According to MACE-MPA-0 (machine-learned potential), monoclinic PbMg3TeSSe2 (Cm) has a lowest zone-center optical phonon frequency (negative if imaginary) of 51.42 cm⁻¹.
At the PBEsol level, MgCdHgSnO4 (Cm) shows a heat of formation of -1.28 eV atom⁻¹.
According to r²SCAN, La2InSn3Al4 (Amm2) (remark: doubtful: it relaxed to a cell whose proportions differ from the given one's by over 8%) has a heat of formation of -0.27 eV atom⁻¹.
According to HSE06, tetragonal Sc2AlN3 (I4/mmm) has a calculated minimum direct band gap of 1.480 eV.
According to PBEsol, trigonal Al6PAs4Sb (P3m1) (remark: without LO-TO splitting) has a highest phonon wavenumber at q = 0 (without LO–TO splitting) of 426 cm⁻¹.
According to PBEsol, orthorhombic hafnia (Pbcn) has a lowest zone-center optical phonon frequency (negative if imaginary) of 100.2 cm⁻¹.
At the LDA level, monoclinic ZrSiN2O (Cc) shows a mean atomic volume of 15.0 Å3/atom.
According to r²SCAN, orthorhombic AlB3As2P2 (Fmm2) has a mean atomic volume of 14.7 Å3/atom.
According to MACE-MPA-0 (machine-learned potential), orthorhombic GaAl2N3 (Immm) (+1.5% (010) biaxial strain) has a mean atomic volume of 9.0 Å3/atom.
According to HSE06, hexagonal ordered Ba0.5Ca0.5Se (P63/mmc) has a heat of formation of -2.20 eV atom⁻¹.
According to HSE06, monoclinic GeCdSn2SbAs3 (Cm) has a calculated bandgap of 0.00 eV.
According to r2SCAN+D3(BJ), monoclinic Zn2HgAsI3 (Pm) (remark: doubtful) has an average high-frequency dielectric constant of 5.879 and a directionally averaged long-wavelength refractive index of 2.425.
According to MGGAC, monoclinic GaAl2AsP2 (Cm) has a mh* (harmonic average over directions) of 0.342 mₑ.
At the PBEsol level, rhombohedral SrAu2Cd (R-3m) shows a bulk resistivity at room temperature of 11.2 μΩ-cm.
At the PBEsol level, TiCu2Ga (Fm-3m) shows a near-Fermi-level density of states (DOS, window half-width ≈ 0.2 eV) of 0.409 states/eV per atom, a ⟨vF⟩ of 5.050 10⁵ m/s, a direction-averaged Drude plasma frequency of 4.742 eV and a direction-averaged resistivity scaling figure of merit (ρ0λ) of 11.42 10⁻¹⁶ Ω m².
At the r²SCAN level, orthorhombic Ti3N2O3 (Cmcm) (remark: without LO-TO splitting) shows a highest phonon wavenumber at q = 0 (without LO–TO splitting) of 742 cm⁻¹.
According to PBEsol, orthorhombic HgCu2SiS2Se2 (Fmm2) has a bulk modulus of 75 GPa.
At the optB88-vdW level, tetragonal Pt2PdSn (P4/mmm) shows a near-Fermi-level density of states (DOS, window half-width ≈ 0.4 eV) of 0.350 states/eV per atom.
According to HSE06, hexagonal CaCdSi (P63/mmc) has a mean atomic volume of 23.7 Å3/atom.
At the r²SCAN level, LiMnBr4 (I-4) shows a heat of formation of -1.27 eV atom⁻¹.
According to rev-vdW-DF2, tetragonal ordered Sn0.5Ge0.5O (P4/nmm) (uniaxial strain ε = -1% along [100]) has a mean atomic volume of 16.9 Å3/atom.
At the r²SCAN level, SnGeSi6 (Pm) shows a density of 3.390 g/cm³, an average nearest-neighbor distance of 2.385 Å, an a of 6.524 Å, a b-axis length of 3.944 Å, a c lattice constant of 6.851 Å and a conventional-cell β of 90.02 deg.
According to r²SCAN, orthorhombic TaNbGe (Fmmm) (uniaxially strained by +2% along [001], zero transverse strain) (remark: without LO-TO splitting) has a highest phonon wavenumber at q = 0 (without LO–TO splitting) of 290 cm⁻¹.
At the HSEsol level, orthorhombic FrCsRhF5 (Pmmm) shows a polycrystalline transverse sound velocity of 1.698 km s⁻¹ and a Debye temperature from elastic constants of 201.1 K.